{"compound": "HgSO4", "space_group": "Pmn21", "method": "r²SCANh", "net magnetic moment [μB/atom]": 0.0}
{"compound": "Mg4TeSe2S", "space_group": "P-4m2", "method": "r2SCAN", "net magnetic moment [μB/atom]": 0.0}
{"compound": "Zr8C4N3", "space_group": "C2/m", "method": "r²SCAN+rVV10", "net magnetic moment [μB/atom]": 0.0}
{"compound": "lithium copper silicide Li2Cu3Si", "space_group": "R-3m, no. 166", "method": "r2SCAN", "net magnetic moment [μB/atom]": 0.0}
{"compound": "thorium iron germanide ThFe2Ge2", "space_group": "I4/mmm, no. 139", "method": "r2SCAN", "net magnetic moment [μB/atom]": 0.0}
{"compound": "Dy-Rh-Ga compound Dy2RhGa3", "space_group": "Cm, no. 8", "method": "r2SCAN", "remark": "4f moments left out", "net magnetic moment [μB/atom]": 0.0}
{"compound": "sodium zinc indium telluride NaZn2InTe4", "space_group": "I-4, no. 82", "method": "HSE06", "net magnetic moment [μB/atom]": 0.0}
{"compound": "Sc3SbTe2", "space_group": "R-3m", "method": "r²SCAN+rVV10", "net magnetic moment [μB/atom]": 0.0}
{"compound": "Cu2SiTe2Se", "space_group": "Cmc21, no. 36", "method": "r2SCAN", "net magnetic moment [μB/atom]": 0.0}
{"compound": "Ti-Rh compound TiRh2", "space_group": "Pnma, no. 62", "method": "r2SCAN", "net magnetic moment [μB/atom]": 0.0}
{"compound": "yttrium selenide Y3Se4", "space_group": "R3m, no. 160", "method": "vdW-DF-cx", "net magnetic moment [μB/atom]": 0.0}
{"compound": "lead manganese oxide PbMn4O8", "space_group": "C2/m, no. 12", "method": "r²SCAN+U", "remark": "the magnetic order is undecided", "net magnetic moment [μB/atom]": 1.1}
{"compound": "Dy-Tl compound Dy4Tl5", "space_group": "P63/mcm, no. 193", "method": "r²SCAN+rVV10", "remark": "4f moments left out", "net magnetic moment [μB/atom]": 0.0}
{"compound": "Ni5Ge", "space_group": "Cmmm", "method": "r2SCAN", "net magnetic moment [μB/atom]": 0.4}
{"compound": "thallium bromide TlBr2", "space_group": "Pnna, no. 52", "method": "optB86b-vdW", "net magnetic moment [μB/atom]": 0.0}
{"compound": "Li2In2SiS6", "space_group": "Cc, no. 9", "method": "r²SCAN+rVV10", "net magnetic moment [μB/atom]": 0.0}
{"compound": "GdZn2", "space_group": "Fd-3m", "method": "r2SCAN", "net magnetic moment [μB/atom]": 0.0}
{"compound": "CdAl4Sb4S", "space_group": "Cm", "method": "HSE06", "net magnetic moment [μB/atom]": 0.0}
{"compound": "D019 Fe3Ge", "space_group": "P63/mmc, no. 194", "experiment": "saturation moment per atom = 1.43 μB (Ni3Sn type)", "method": "r2SCAN", "net magnetic moment [μB/atom]": 1.9}
{"compound": "lithium cadmium chloride Li2CdCl4", "space_group": "Imma, no. 74", "method": "HSE06", "net magnetic moment [μB/atom]": 0.0}
{"compound": "strontium orthoplumbate", "space_group": "Cmce, no. 64", "method": "HSE06", "net magnetic moment [μB/atom]": 0.0}
{"compound": "potassium beryllium phosphate", "space_group": "Pna21, no. 33", "method": "r2SCAN", "net magnetic moment [μB/atom]": 0.0}
{"compound": "scandium ruthenium telluride Sc7Ru2Te2", "space_group": "Imm2, no. 44", "method": "HSE06", "remark": "the magnetic order is undecided", "net magnetic moment [μB/atom]": 0.1}
{"compound": "GdAg2In", "space_group": "Fm-3m", "method": "r2SCAN", "net magnetic moment [μB/atom]": 0.0}
{"compound": "NdCu3S3", "space_group": "R-3", "method": "HSE06", "remark": "4f moments left out", "net magnetic moment [μB/atom]": 0.0}
{"compound": "Pt-Cd-Bi compound PtCdBi", "space_group": "F-43m, no. 216", "method": "r2SCAN", "net magnetic moment [μB/atom]": 0.0}
{"compound": "rubidium calcium chloride", "space_group": "R-3c, no. 167", "method": "r²SCAN+rVV10", "net magnetic moment [μB/atom]": 0.0}
{"compound": "Ba4FeIrO8", "space_group": "Cmmm", "method": "r2SCAN", "net magnetic moment [μB/atom]": 0.0}
{"compound": "Na4TeO5", "space_group": "P-1, no. 2", "method": "r2SCAN", "net magnetic moment [μB/atom]": 0.0}
{"compound": "sulvanite-type copper vanadium telluride", "space_group": "P-43m, no. 215", "method": "r²SCAN+rVV10", "net magnetic moment [μB/atom]": 0.0}
{"compound": "Tl2Ag2GeTe4", "space_group": "P2/c, no. 13", "method": "r²SCAN+rVV10", "net magnetic moment [μB/atom]": 0.0}
{"compound": "LaZnSbO", "space_group": "P4/nmm", "method": "r2SCAN", "net magnetic moment [μB/atom]": 0.0}